Simulation summary

[PBE+D3(BJ)] InGaAsSb (space group R3m, rhombohedral), biaxial ε∥ = +3%, (0001) plane: density of states within about 0.2 eV of the Fermi energy = 0.090 states/eV per atom
[GGA-PBE] IrRhCo₂ (space group R-3m, rhombohedral), +2.25% shear, axes [0001] and [1-100]: density of states within about 0.2 eV of the Fermi energy = 1.437 states/eV per atom, average vF = 3.511 10⁵ m/s, spin polarisation near the Fermi level = -13.60 %, maximum spin magnetic moment on a single atom = 1.572 Bohr magnetons
[MACE-MPA-0 (machine-learned potential)] CuNi₄GaSe₈ (space group F-43m, cubic), biaxial ε∥ = -1.5%, (110) plane: mean atomic volume = 18.9 A^3/atom
[GGA-PBEsol] ScCoTe (space group F-43m, cubic): cell parameter a = 5.976 Å, calculated density = 7.205 g/cm³, avg. NN distance rNN = 2.588 Å